DFT results

1. LaPdSb₂ [No. 129], r2SCAN-relaxed structure: r2SCAN + spin-orbit coupling (remark: without dispersion, so weakly bound layers or chains may lie too far apart) ballistic conductance per unit area across the (001) plane 0.182 ×10¹⁵ S/m², ballistic conductance per unit area across the (100) plane 0.464 ×10¹⁵ S/m², ballistic conductance per unit area across the (110) plane 0.447 ×10¹⁵ S/m², ballistic conductance per unit area across the (101) plane 0.431 ×10¹⁵ S/m², ballistic conductance per unit area across the (111) plane 0.430 ×10¹⁵ S/m²
2. amorphous In-Ga-Zn-O (In:Ga:Zn = 3:1:2), O atom (neighbours Ga at 1.87 Å (which has 3 O), In at 2.06 Å (5 O), In at 2.15 Å (6 O); 3.54 Å from the defect) at an O vacancy holding one H (charge -1; as H on metal; the missing O was bonded to 2 In, 1 Ga and 1 Zn; nearest metals Ga at 1.9 Å, Zn at 1.9 Å, In at 2.1 Å, In at 2.3 Å and In at 3.7 Å): HSE06 on r2SCAN geometries (remark: such values missed their lab check; a learned potential made the glass; metals trap two of the electrons, and in HSE06 such forms are almost never as stable as charge +1) oxygen-17 quadrupolar coupling C_Q 5.63 MHz, electric-field-gradient (EFG) asymmetry η 0.40
3. dehydrated amorphous SiO₂ with 1.4 free OH groups per nm² and strained, exposed Si atoms, reaction PH3 → PH2* + H* (with the H going to the surface's O, opening one of the surface's Si-O bonds), 1.45 nm² supercell, gas pressure 10 Pa: transition-state theory on HSE06-D3(BJ)//r2SCAN+rVV10 (remark: r2SCAN+rVV10 missed its lab check on sticking probabilities; one patch of a glass that a learned potential made; the slab has a lower form) kB T² d ln k/dT for the reaction from the adsorbed state at 250 °C 0.96 eV, log10(k/s⁻¹) from the adsorbed state at 250 °C 3.1, log10 of the rate constant of the reverse reaction in s⁻¹ at 250 °C -2.4, log10(forward TOF / s⁻¹) at 250 °C, without the back reaction -2.3
4. AlRu [No. 221], N at a vacancy trap on the Ru sublattice: r2SCAN+rVV10 on rescaled r2SCAN geometries (remark: not checked against measurements) log10 of the vacancy concentration per host atom required to trap 50% of the N at 100 °C -5.3, log10 of the vacancy concentration per host atom required to trap 50% of the N at 400 °C -3.4, log10 of the vacancy concentration per host atom required to trap 50% of the N at 800 °C -2.4
5. gas-phase reaction CHCCHCCCHCHO → CHCCHCCCH + HCO: a collision-limit estimate on ωB97M(2)//PBE0-D3(BJ) with Lindemann falloff (remark: not checked against measurements) log₁₀ kub (s⁻¹), upper bound at T = 300 °C and p(N₂) = 100 Pa -10.6
6. HCl adsorbed on the silicon-terminated (112) face of tetragonal MoSi₂ already covered with 4.8 chlorine atoms per square nanometer, 1.24 nm² surface supercell: r2SCAN+rVV10//rev-vdW-DF2 (remark: the same calculation in rev-vdW-DF2 missed its lab check on clean surfaces) adsorption energy E_ads (negative = bound) -0.24 eV, weakening of adsorption relative to the clean surface (positive if weaker) 0.05 eV
7. gaseous HfMe3⁺, singlet, cation of: trimethylhafnium: ωB97X-D3(BJ) ZPE correction 2.782 eV
8. gas-phase reaction Mg(SH)2 → Mg(SH) + SH: a collision-limit estimate on r2SCAN-D4//PBE0-D3(BJ) (remark: not checked against measurements) log₁₀ of the upper-bound high-pressure-limit rate coefficient in s⁻¹ at 200 °C -20.1, log₁₀ of the upper-bound high-pressure-limit rate coefficient in s⁻¹ at 300 °C -13.6, log₁₀ of the upper-bound high-pressure-limit rate coefficient in s⁻¹ at 400 °C -9.1
9. interstitial H near the interface of SiO₂ with Al₀.₂₅Ga₀.₇₅N of either polarity, 4.8 Å into the Al0.25Ga0.75N from interface 2, the N face, (000-1), of Al0.25Ga0.75N against SiO2, bonded to 1 N at charge +1, bonded to 2 Al + 1 Ga at charge -1, Fermi level at the VBM of Al0.25Ga0.75N, against H2 molecules: r²SCAN (remark: one site in one model; not checked against measurements) formation energy for a defect charge of +1 -0.47 eV, formation energy for a defect charge of 0 2.84 eV, formation energy for a defect charge of -1 4.22 eV
10. bare W(110) slab, reaction [S]* + Mo(NMe2)4 → NMe2* + [S]Mo(NMe2)3* (Mo(NMe2)4 = tetrakis(dimethylamido)molybdenum) at a full inhibitor layer of butanethiol (bound by BuSH → C4H9* + S* + ½ H2; 2.7 per nm²), 1.48 nm² surface unit cell: r2SCAN+rVV10 (remark: not checked against measurements; the top may be a constrained point on the way into the layer) ΔE‡ relative to the separated reactants -0.03 eV
11. Σ11 (332)[1-10] symmetric tilt grain boundary in diamond-cubic C: GGA-PBEsol (remark: not checked against measurements; the work of separation may be too high; may not be converged) interfacial work of separation 7.45 J/m^2
12. HfO₄Zr [No. 4], boron dopant on a zirconium site (BZr), alloy with ordered site occupancies: HSE (remark: the host's gap may be too narrow; not checked against measurements) transition level ε(3+/2+) measured from the VBM 1.11 eV, transition level ε(3+/2+) measured down from the CBM 4.64 eV, transition level ε(2+/-) measured from the VBM 1.12 eV, transition level ε(2+/-) measured down from the CBM 4.62 eV
13. HfO2/SiO2 on Si(001) (model 2), Si atom (bonded to 3 Si at 2.34 to 2.40 Å; 0.0 Å from the defect's centre; 0.6 Å into the Si from the Si/SiO2 interface at the channel's lower face) at a Si dangling bond (backed by three Si) (charge 0; spin moment 1 μB; 0.6 Å into the Si from the Si/SiO2 interface at the channel's lower face) in a stack: HSE (remark: one small model of the interface) Si IAO charge (ground state) -0.03 e
14. clean (001)-oriented C54 TiSi₂ surface, surface Si atom (bonded to 2 Si and 2 Ti, and to N of the adsorbate; 0.2 Å above the adsorbate-free surface's top heavy atom) beside intact adsorbed N2, adsorbed at a surface density of 0.64 × 10¹⁴ per cm²: r2SCAN+rVV10 (remark: the thin slab distorts; the surface is metastable, as it has a lower form; a bond of the surface opens) smallest bonded Si–Si distance 2.42 angstrom, Si-Si bond length (max) 2.46 angstrom, distance from Si to its nearest bonded Ti neighbour 2.49 angstrom, longest Si–Ti bond length 3.10 angstrom, r(Si_surf–N_ads) 1.77 angstrom
15. conversion of adsorbed Hf(NH)Br₂ to adsorbed Hf(HBr)NBr on the Hf/N-terminated HfN(100) surface: RPBE//rev-vdW-DF2 (remark: this method puts whole depositions too far uphill; the program warned about an electronic state) ΔE_rxn (species adsorbed separately) 2.71 eV
16. oxygen vacancy near the a-Al₂O₃/a-InGa₃Zn₂O₈ interface, 5.1 Å into the amorphous Al2O3 from interface 2, total charge 0, reaction: the O vacancy + H2 → 2 H on its cations: r2SCAN+rVV10 (remark: one path at one site in one model; not checked against measurements) activation energy for the reverse reaction, Ea,r 1.68 eV
17. 5-atom tin nucleus on the surface of monolayer MoS₂, without surface reaction: r2SCAN+rVV10 (remark: this method missed its lab check) energy of the heaped or upright form less the flat-lying form -0.66 eV
18. α-Al₂O₃(0001) (hydroxylated, bridging OH: 15.3 nm⁻²), band of the O-H stretch of hydrogen-bonded OH bonded to two Al (the lower in wavenumber of 2 such; one mode per cell) at the reacting site after the step O-H* + O-MoF5* → (O)2MoF4* + HF (earlier: MoF6 binds at O-H and loses F as HF), 1.4 nm² supercell: rev-vdW-DF2 (remark: not checked against measurements; the product may have lower forms) surface-normal component of the infrared intensity per cell 47 km/mol
19. low-density amorphous InGaZnO₄ (4.75 g/cm³), O atom (neighbours Ga at 1.82 Å (which has 4 O), In at 2.13 Å (5 O), In at 2.22 Å (5 O)), undefected host, quenched structure no. 2, broadening width 1 eV, energies corrected to reproduce the experimental peak in ZnO: r2SCAN with half a core hole (remark: such values missed their lab check; a learned potential made the glass) oxygen K-edge photoabsorption onset (defined by σ reaching 0.25 Mb) 531.52 eV, O K-edge XAS intensity-weighted average energy (IWAE, 528–548 eV) 538.56 eV, energy of the 1st of 2 peaks in the oxygen K-edge X-ray absorption spectrum 533.4 eV, O K-edge absorption peak energy (2nd of 2 peaks) 537.8 eV
20. amorphous In-Ga-Zn-O (In:Ga:Zn = 3:1:1), O atom (bonded to 2 In and 1 Ga; 2.94 Å from the defect) at interstitial H (charge -1; as a hydroxyl; nearest metals In at 2.4 Å, In at 2.5 Å, In at 2.9 Å, Ga at 2.9 Å and Ga at 3.3 Å): r²SCAN (remark: not checked against measurements; a learned potential made the glass; metals trap two of the electrons, and in HSE06 such forms are almost never as stable as charge +1; without the cell's charged background, about 0.2 eV higher per unit of positive charge; with the core hole its sign may differ) initial-state O 1s binding energy relative to the average for oxygen in the defect-free film -0.44 eV, O 1s binding energy shift in the initial-state approximation, relative to the same atom without the defect -0.29 eV
21. gaseous GaH2(SMe), name: dihydrido(methanethiolato)gallium: ωB97M-V//ωB97X-D3(BJ) contribution of sulfur 3p atomic orbitals to the molecular orbital that loses an electron on vertical ionization 83 %, contribution of gallium 4p atomic orbitals to the molecular orbital that loses an electron on vertical ionization 8 %, contribution of hydrogen 1s atomic orbitals to the molecular orbital that loses an electron on vertical ionization 5 %, RMS radius of the orbital vacated by vertical ionization 1.5 angstrom
22. reaction Cu(dmap)2* → Cu(CH3N(CH3)CH2CH(CH2)O)(dmap)* + H* on Al-terminated θ-CuAl2(001), dmap: 1-dimethylamino-2-propoxide: rev-vdW-DF2 (remark: this method puts whole depositions too far uphill; a bond is so stretched that an adsorbate may be little more than its pieces) ΔE_rxn (species adsorbed separately) 0.37 eV
23. an isolated pair of neutral Mo and Pd atoms, lowest electronic state found, the interaction energy over the bare nuclei's repulsion: scalar-relativistic r2SCAN (remark: not checked against measurements) Coulomb screening function at an internuclear distance of 1.3 Å 0.00211, Coulomb screening function at an internuclear distance of 1.4 Å 0.00139, Coulomb screening function at an internuclear distance of 1.5 Å 0.000904, Coulomb screening function at an internuclear distance of 1.6 Å 0.000575, Coulomb screening function at an internuclear distance of 1.8 Å 0.000162, Coulomb screening function at an internuclear distance of 2 Å -3.46e-05
24. wurtzite AlN with Sc on 50% of the cation sites, with the dopants confined to every second basal plane, stress-free, Al24Sc24N48 cell: DFT-LDA (remark: the same calculation in r2SCAN+rVV10 missed its lab check) ε∞,⊥ 5.94, high-frequency dielectric constant parallel to the c axis 5.92
25. CTa [No. 225], zinc dopant on a carbon site (ZnC): RPBE on r2SCAN geometries (remark: not checked against measurements) defect formation energy of dissolved Zn, carbon chemical potential from diamond, Zn from its bulk 4.21 eV
26. wurtzite AlN with Ca on 16.7% of the cation sites and Si on 16.7% of the cation sites, (0001) film at 0% biaxial strain, one quasi-random Al32Ca8Si8N48 cell, single domain: GGA-PBEsol (remark: the same calculation in r2SCAN+rVV10 missed its lab check) d33,f along the film normal 4.31 pm/V
27. the aqueous cleavage of the Ge-N bond of Ge(OH)3-NHGe(OH)3 (a cluster model of the oxidised surface of a nitride of Ge) by HF, 3 further explicit waters, etchant at 1 mol/L, associative path: ωB97M-V/C-PCM//B3LYP-D4 (remark: this method missed its lab check) ΔG‡ at 25 °C (maximum rise in G from the reactants or any prior minimum) 36.7 kJ mol⁻¹, per-bond log10 TST rate (rate in s⁻¹) for 1 M etchant at T = 25 °C 6.4
28. the reaction TaCp(CO)4* + H* → Ta(CO)4* + CpH* on Si-terminated TaSi2(10-12): harmonic transition-state theory on RPBE//rev-vdW-DF2 (remark: the surface itself rearranges; a lower path, on which other bonds change too, may exist; DFT didn't follow the whole path) log10 of the forward reaction rate per site in s⁻¹ at unit coverages and 200 °C -0.9, log10 of the forward reaction rate per site in s⁻¹ at unit coverages and 300 °C 1.6, log10 of the forward reaction rate per site in s⁻¹ at unit coverages and 400 °C 3.4, log10 of the backward rate constant in site⁻¹ s⁻¹ at 300 °C and unit coverages -6.4
29. Si-C bond breaking by HF in the water-solvated Si(CH₃)₂(OH)-CH₃ cluster model of a low-permittivity organosilicate, reactants plus 3 explicit H2O, etchant conc. 1 M, dissociative mechanism: DLPNO-CCSD(T)/CBS//B3LYP-D4 plus ωB97M-V/SMD solvation (remark: this method missed its lab check; the change with temperature is unreliable) per-bond log10 TST rate (rate in s⁻¹) for 1 M etchant at T = 80 °C -13.4
30. non-crystalline In-Ga oxide of metal composition In:Ga = 1:1, O atom (bonded to 1 In and 2 Ga; 3.66 Å from the defect) at interstitial H (charge -1; as a hydroxyl; nearest metals Ga at 2.4 Å, Ga at 2.5 Å, In at 2.7 Å, In at 2.7 Å and Ga at 2.7 Å): r²SCAN (remark: not checked against measurements; a learned potential made the glass; metals trap two of the electrons, and in HSE06 such forms are almost never as stable as charge +1; includes a lasting rearrangement of the glass; without the cell's charged background, about 0.2 eV higher per unit of positive charge; with the core hole its sign may differ) initial-state O 1s binding energy relative to the average for oxygen in the defect-free film -0.09 eV, O 1s binding energy shift in the initial-state approximation, relative to the same atom without the defect -0.37 eV
31. gas-phase reaction SiH2(OMe2) → SiH2 + Me2O: a collision-limit estimate on ωB97M(2)//PBE0-D3(BJ) (remark: not checked against measurements) log₁₀ of the upper-bound high-pressure-limit rate coefficient in s⁻¹ at 200 °C 7.6, log₁₀ of the upper-bound high-pressure-limit rate coefficient in s⁻¹ at 300 °C 9.2, log₁₀ of the upper-bound high-pressure-limit rate coefficient in s⁻¹ at 400 °C 10.4
32. aqueous species CoCl₃(OH)²⁻, tetrahedral, quartet: B3LYP-D4/C-PCM with no outer waters shortest Co–Cl bond length 2.338 angstrom, longest Co–Cl bond 2.347 angstrom, Co–OH distance 1.940 angstrom